Crystal	System	Method	Remark	Average O 1s XPS binding-energy shift (initial-state approximation, referenced to the same atoms without the defect) [eV]
amorphous InGaZnO4	12 O atoms (those within 4 Å of the defect) at an O vacancy holding one H (charge -1; as H on metal; the missing O was bonded to 1 In, 1 Ga and 1 Zn; nearest metals Ga at 1.8 Å, Zn at 2.1 Å, In at 2.6 Å, Zn at 2.7 Å and Zn at 3.3 Å)	DFT-r2SCAN	not checked against measurements; a learned potential made the glass; it may ionize in a larger cell; metals trap two of the electrons, and in HSE06 such forms are almost never as stable as charge +1; includes a lasting rearrangement of the glass; without the cell's charged background, about 0.2 eV higher per unit of positive charge	-0.07